Simulation summary

We ran PET-OMAD-S (machine-learned potential) on VAlB (Cmcm) and found that its VRH shear modulus G is 158.8 GPa, its E$_{VRH}$ is 368.7 GPa, its polycrystalline Poisson's ratio ν (Hill average) is 0.161, its longitudinal acoustic velocity (polycrystalline average) is 9.251 km/s, its S-wave velocity of the polycrystalline material is 5.880 km/s and its elastic Debye temperature θ$_D$ is 873.6 K. We ran PBEsol on NaMgAs (P4/nmm) ((001) plane strained biaxially by +1%) (remark: without LO-TO splitting) and found that its highest Γ-point phonon frequency is 305 cm⁻¹. We ran PBEsol on TiCd (P4/nmm) ((001) plane strained biaxially by +3%) and found that its strain component in the direction normal to (001) is -3.500 %. We ran PBE on Al$_2$NP (P3m1) and found that its cell volume per atom is 15.3 Å^3/atom.